DFT results

Within HSE06 on r2SCAN geometries (VASP), one P atom in place of C at a (4,4) stacking fault (quadruple Shockley type) on the (0001) plane of C1 Si1 (space group P63mc) (polytype: 4H, Zhdanov order: toward the Si face, charge: +1, reference: same defect at the bulk cubic site on the polar fault's lower-energy side) (remark: not checked against measurements; uncertain by about 0.01 eV from the potential step across the fault) is found to have a relative energy of the site with local hexagonal stacking 0.9 Å from the fault midplane on the cation-face side of 0.148 eV, a site energy at 1.6 Å from the fault center toward the anion face (cubic stacking) of 0.161 eV and a site energy at 4.1 Å from the fault center toward the anion face (cubic stacking) of 0.097 eV.
Within PBEsol on rescaled r2SCAN geometries (VASP), Pb solute atom at an Ge lattice site, coherent TB on (111), in Ge (space group Fd-3m) (charge state 0, relative to its bulk site) (remark: not checked against measurements) is found to have a site energy ΔE in a hexagonal (ABA) stacking environment, 1.2 Å from the central plane of the planar defect of -0.042 eV and a site energy at 2.1 Å from the fault center (cubic stacking) of -0.006 eV.
Within HSE06 on r2SCAN geometries (VASP), Ca solute atom at an Ga lattice site, coherent TB on (111), in As1 Ga1 (space group F-43m) (rotational twin, -1 charge state, energy zero at its bulk site on the lower-energy side of the polar interface) (remark: not checked against measurements; uncertain by about 0.005 eV from the potential step across the fault) is found to have a site energy at 1.2 Å from the fault center toward the anion face (hexagonal stacking) of -0.066 eV and a segregation energy in a cubic-stacked layer 2.0 Å from the fault centre towards the cation face of -0.100 eV.
Within r2SCAN (VASP), B solute atom at an Si lattice site, coherent TB on (111), in Si (space group Fd-3m) (charge state 0, carrier included as in heavily doped material, relative to the bulk site) (remark: not checked against measurements) is found to have a site energy ΔE in a hexagonal (ABA) stacking environment, 1.2 Å from the central plane of the planar defect of 0.022 eV, a site energy at 2.0 Å from the fault center (cubic stacking) of -0.010 eV, a site energy at 4.3 Å from the fault center (cubic stacking) of -0.011 eV, a site energy at 5.1 Å from the fault center (cubic stacking) of -0.011 eV and a site energy at 7.5 Å from the fault center (cubic stacking) of -0.001 eV.